Simulation summary

Formula & System & Functional & Remark & Result \\
\hline
surface reaction CH$_2$C(CH$_2$)CH$_2$O* + O* ⟶ CH$_2$C(CH$_2$)CHO* + OH* on the Ru(10-11) slab & - & r2SCAN+rVV10//rev-vdW-DF2 & not checked against measurements & Δ$_r$E for separately adsorbed species -0.02 eV \\
Si(100)-(2×1), with one F on each dimer atom & etch step (*Ge)(*Si)SiF2 → the surface without it + SiF2(g) (SiF2 leaving; once the site has reacted with 1 F2; Ge in place of one of the site's Si neighbours), 1.18 nm² cell & HSE06-D3(BJ)//r2SCAN+rVV10 & r2SCAN+rVV10 missed its lab check on desorption & ΔE to the separated products 3.12 eV; product desorption energy 0.43 eV \\